compound & space group & system & functional & remark & result \\
\hline
OH-terminated amorphous InGaZnO4 (6.9 OH nm⁻²) & - & band of the O-H stretch of OH bonded to Ga and In (one mode per cell) at the reacting site before the step O-H* + Si2Cl6 → O-Si(SiCl3)Cl2* + HCl (SiCl3 = trichlorosilyl), 1.2 nm² cell & rev-vdW-DF2 & one small patch, and a learned potential made the glass & mean length of the stretching bonds 0.975 Å \\
HfZrO4 & Pc & hydrogen–scandium complex (H_i–Sc_Hf), polar orthorhombic phase, Hf and Zr in alternate (001) planes, charge +1, spin 1/2, about C1 symmetry, nucleus: O with 1 Hf at 2.03 Å, 1 Sc at 2.11 Å and 1 Zr at 2.16 Å, 2.65 Å from the atom with the most spin & DD-PBE0 on HSE06 geometries & - & isotropic ¹⁷O hyperfine coupling a -8.82 MHz; axial ¹⁷O hyperfine coupling b (A∥ = a + 2b) -10.7 MHz; net spin on the atom (in its Voronoi cell) 0.061 electrons \\
Ba-doped antipolar orthorhombic Pbca Hf0.5Zr0.5O2 with 6.25% Ba on the cation sites and 3.12% charge-compensating O vacancies on the O sites & - & clamped to the polar phase's (111) plane at 0% biaxial strain, in its own lowest orientation, one quasi-random Hf15Zr15Ba2O62 cell & r2SCAN+rVV10 & - & effective coordination number of O 3.2; mean bond length of O 2.135 Å \\
reaction Rh(hfac)(CO)2(g) + 9/4 N2H4(g) → Rh(s) + CO2(g) + 4 HCN(g) + 2 CO(g) + 1/4 N2(g) + 6 HF(g) & - & hfac: hexafluoroacetylacetonate & RPBE//rev-vdW-DF2 & this method missed its lab check, putting depositions too far uphill & electronic reaction energy 0.60 eV; reaction free energy with each gas at 1 bar (200 °C) -7.51 eV; reaction free energy with each gas at 1 bar (300 °C) -9.01 eV; reaction free energy with each gas at 1 bar (400 °C) -10.52 eV \\
reaction Ru(CH2CHCHCH2)(PhEt)* → Ru(CH2CHCHCH)(PhEt)* + H* on Ru(10-15) precovered with 5.9 CO per nm² & - & 1.69 nm² cell, PhEt: ethylbenzene & optB88-vdW//rev-vdW-DF2 & the same calculation in rev-vdW-DF2 missed its lab check on clean surfaces' barriers; any barrier to entering the layer is left out & energy of the transition state relative to the gas-phase reactant -3.26 eV \\
bare (001) surface of the monoclinic polymorph of HfO2 & - & ordered monolayer of the alcohol C10H5F17O (R-OH → RO* + H*, R = 1H,1H,2H,2H-perfluorodecyl, H* on a surface anion), 3.79 molecules per nm², 1 per cell & BEEF-vdW on rev-vdW-DF2 geometries & this kind of calculation missed its lab check; such changes were mostly too negative; the surface may rebuild to a lower form & change in work function on coating (the step in the vacuum level, with no band bending) 0.60 eV \\
the reaction Al(N(CH3)2)2(CH3O)* → Al(N(CH3)2)(CH3O)* + N(CH3)2* on Al-terminated D023-ZrAl3(110) & - & - & harmonic transition-state theory on rev-vdW-DF2 & this method missed its lab check on barriers & log10 of the forward rate constant in s⁻¹ (200 °C) 6.2; log10 of the forward rate constant in s⁻¹ (300 °C) 7.7; log10 of the forward rate constant in s⁻¹ (400 °C) 8.7; log10 of the backward rate constant in s⁻¹ (300 °C, per site at unit coverages) 6.4; log10 of the reaction probability per collision from the gas (300 °C) 0.0 \\
the reaction SiH2Cl2* → SiHCl2* + H* on Co/Si-terminated CoSi(100) precovered with 2.6 acac per nm² & - & 1.56 nm² cell, acac: acetylacetonate & harmonic transition-state theory on RPBE//rev-vdW-DF2 & any barrier to entering the layer is left out & log10 of the reaction probability per collision from the gas (300 °C, if the layer doesn't block it) -15.5 \\